formula  symmetry  case  theory  result
Hf1 Pt3 S3 Se5  Pm  -  rVV10  lowest optical phonon frequency at Γ (imaginary shown as negative) 23.17 cm-1
LiTaOsSn  F-43m  -  DFT-PBEsol  lowest optical phonon frequency at Γ (imaginary shown as negative) 153.0 cm-1; relative permittivity εr (electronic contribution, averaged over directions) 21.55; orientation-averaged phonon thermal conductivity at room temperature 19.77 W/(m·K); mean κ_lat of the monoisotopic crystal at room temperature 20.57 W/(m·K); isotropically averaged refractive index n(λ → ∞) 4.642; optical birefringence (extraordinary minus ordinary) 0.000
MgSnP2  I-42d  -  DFT-r2SCAN  lowest optical phonon frequency at Γ (imaginary shown as negative) 90.44 cm-1; relative permittivity εr (electronic contribution, averaged over directions) 8.117; isotropically averaged refractive index n(λ → ∞) 2.849
Ge1 Mg1 N2  R-3m  +3% (10-10) biaxial strain  DFT-PBEsol  lowest optical phonon frequency at Γ (imaginary shown as negative) 170.0 cm-1; orientation-averaged phonon thermal conductivity at room temperature 10.66 W/(m·K); lattice thermal conductivity κ⊥ (normal to c) at room temperature 12.06 W/(m·K); κL,c(300 K) 7.854 W/(m·K); mean κ_lat of the monoisotopic crystal at room temperature 10.99 W/(m·K)